Calculated properties

pristine Cu(111) compared with an amorphous Si3N4 surface carrying 4.3 NH2 and 4.3 NH groups per nm², initial uptake of tetrakis(tert-butoxo)hafnium after the inhibitor acetic acid (100 Pa; a layer with a one-molecule gap in each cell wherever it stays), precursor at 10 Pa by transition-state theory on rev-vdW-DF2//r2SCAN+rVV10 (no better than guessing on published processes) (remark: this method missed its lab check on sticking probabilities; first steps on ideal surfaces, not a film's selectivity; one patch of a glass that a learned potential made; the slab has a lower form; this approach missed its lab check on selectivity; uptake on Cu(111) is rough) => log10 of the ratio of the uptake rate on Cu(111) to that on Si3N4 at 150 °C 2.3, log10 of the ratio of the uptake rate on Cu(111) to that on Si3N4 at 250 °C 2.3